formula & space group & method & remark & highest zone-center phonon frequency [cm⁻¹] \\
\hline
SrPb5Te6 & C2/m & DFT (PBEsol) & without LO-TO splitting & 125 \\